[PET-MAD-S 1.6 (machine-learned potential)] WTi2V2C5 (R3m): enthalpy of formation = -0.64 eV/atom
[SevenNet-0 (machine-learned potential)] FeTi2S2Se2 (C2/m): enthalpy of formation = -1.04 eV/atom
[DFT (r2SCAN)] La2RuAlO6 (I4/m) (remark: doubtful: it includes the strain energy of another functional's geometry): enthalpy of formation = -3.02 eV/atom
[DFT (PBE)] ordered Ge0.5Si2.5N4 (I-4): enthalpy of formation = -0.82 eV/atom
[MACE-MPA-0 (machine-learned potential)] SrCaTiZrO6 (F-43m): enthalpy of formation = -3.27 eV/atom
[r2SCAN+SOC] Y3Sc2InSb6 (P3m1) (remark: doubtful: it includes the strain energy of another functional's geometry): enthalpy of formation = -1.03 eV/atom
[MACE-MPA-0 (machine-learned potential)] ScCu2GaO4 (C2/m): enthalpy of formation = -1.96 eV/atom
[rev-vdW-DF2] BeGeF4 (Pnma): enthalpy of formation = -2.75 eV/atom
[DFT (PBE)] Zr3C2 (R3m): enthalpy of formation = -0.77 eV/atom
[SevenNet-l3i5 (machine-learned potential)] Ni3P (P63/mmc): enthalpy of formation = -0.30 eV/atom; vs expt.: Ni3P (tetragonal, I-4): formation enthalpy -220.1 kJ/mol (298 K)
[LAK] LiPbH3 (Pm-3m): enthalpy of formation = 0.12 eV/atom
[LAK] ordered MgS0.5Se0.25Te0.25 (Cmmm) (remark: doubtful: it includes the strain energy of another functional's geometry): enthalpy of formation = -1.24 eV/atom
[DFT (PBEsol)] AgAlS2 (P3m1): enthalpy of formation = -0.73 eV/atom
[DFT (PBE)] ordered Sn0.5Ge0.5O (Cmc21) (remark: doubtful: it includes the strain energy of another functional's geometry): enthalpy of formation = -1.05 eV/atom
[WC] CrTiVN3 (P-3m1) (remark: doubtful: it includes the strain energy of another functional's geometry): enthalpy of formation = -1.44 eV/atom
[rev-vdW-DF2] FeNbS4 (P2/m): enthalpy of formation = -0.81 eV/atom
[DFT (LDA)] WReS2Se2 (P-6m2): enthalpy of formation = -0.51 eV/atom
[DFT (PBEsol)] Pd2IrNiGe2 (P-6m2): enthalpy of formation = -0.31 eV/atom
[rVV10] β-Ti3Au (Pm-3n): enthalpy of formation = -0.32 eV/atom
[DFT (PBE)] Pb2HfTiO6 (P4/mmm): enthalpy of formation = -2.42 eV/atom
[DFT (PBE)] FeCo7 (Cmm2): enthalpy of formation = 0.01 eV/atom
[BLYP] Sb4Al2N3As3 (P3m1) (remark: doubtful: it includes the strain energy of another functional's geometry): enthalpy of formation = 0.17 eV/atom
[DFT (PBE)] ordered Ga1.5Al0.5O3 (R32), R32 atomic arrangement with 38% mixed pairs (remark: doubtful: it includes the strain energy of another functional's geometry): enthalpy of formation = -2.10 eV/atom
[DFT (PBE)] Cr3BC2 (P63mc): enthalpy of formation = 0.31 eV/atom